Calculated properties

Q: What does DFT-r2SCAN give for the (100) SnSrP surface in P4/nmm (8.6 Å film) (remark: doubtful: it includes the strain energy of another functional's geometry)?
A: The specific surface energy is 0.8 J m-2.

Task: estimate the SevenNet-0 (machine-learned potential) result for the (110) ordered PbSn$_{2}$Se$_{1.5}$Te$_{1.5}$ surface in P2/m (11.3 Å film).
Answer: specific surface energy 0.2 J m-2

Q: What does DFT-r2SCAN give for the (110) ZrTi$_{3}$CrN$_{5}$ surface in I4mm (6.4 Å film) (remark: doubtful: it includes the strain energy of another functional's geometry)?
A: The specific surface energy is 1.3 J m-2.

Task: estimate the DFT-PBEsol result for the (100) NbVO$_{4}$ surface in P-42$_{1}$m (9.4 Å film).
Answer: specific surface energy 1.1 J m-2

Task: estimate the DFT (LDA) result for the (010) Al$_{2}$GaP$_{3}$ surface in Imm2 (5.8 Å film) (remark: doubtful: it includes the strain energy of another functional's geometry).
Answer: specific surface energy 1.2 J m-2

Q: What does DFT-r2SCAN give for the (11-20) BiBe$_{2}$I surface in P3m1 (10.3 Å film) (remark: doubtful: it includes the strain energy of another functional's geometry)?
A: The specific surface energy is 0.0 J m-2.

Q: What does DFT-PBE give for the (100) AlYLiSi$_{2}$ surface in Imm2 (8.1 Å film)?
A: The specific surface energy is 1.0 J m-2.

Task: estimate the PBE+rVV10L result for the (010) orthorhombic platinum monosilicide surface (7.2 Å film) (remark: doubtful: it includes the strain energy of another functional's geometry).
Answer: specific surface energy 1.8 J m-2

Task: estimate the DFT-r2SCAN result for the (11-20) ordered CaZnS$_{1.5}$Se$_{0.5}$ surface in P3m1 (4.2 Å film) (remark: doubtful: it includes the strain energy of another functional's geometry).
Answer: specific surface energy 0.2 J m-2

Q: What does DFT-PBEsol give for the (010) ordered NiGe$_{0.5}$Si$_{0.5}$ surface in Pmc2$_{1}$ (16.9 Å film)?
A: The specific surface energy is 2.3 J m-2.

Task: estimate the DFT-PBE result for the (0001) β-germanium(IV) nitride surface (7.8 Å film).
Answer: specific surface energy 1.9 J m-2

Task: estimate the MACE-MPA-0 (machine-learned potential) result for the (010) Sn$_{2}$Ni$_{3}$Ag$_{2}$ surface in Cm (4.0 Å film).
Answer: specific surface energy 0.9 J m-2

Q: What does revPBE give for the (0001) surface of rhombohedral YOF in R-3m (18.8 Å film) (remark: doubtful: it includes the strain energy of another functional's geometry)?
A: The specific surface energy is 0.7 J m-2.

Q: What does PBEsol+D3(BJ) give for the (110) chalcopyrite SnBeAs$_{2}$ surface in I-42d (7.9 Å film) (remark: doubtful: it includes the strain energy of another functional's geometry)?
A: The specific surface energy is 1.1 J m-2.

Q: What does PBEsol+D3 give for the (11-20) surface of Ga5P2As3 in R3m (5.9 Å film) (remark: doubtful: it includes the strain energy of another functional's geometry)?
A: The specific surface energy is 1.0 J m-2.

Task: estimate the PET-MAD-S 1.6 (machine-learned potential) result for the (10-10) facet of dimagnesium plumbide (Mg$_{2}$Pb) in P-3m1 (14.7 Å film).
Answer: specific surface energy 0.5 J m-2